Formula; Symmetry; Functional; Elastic constant C33 [GPa]; Elastic constant C44 [GPa]
TaSiC2; P63mc; PBE; 397.1; 58.64
Ag2NiSn; P4/nmm; PBEsol; 130.4; 46.01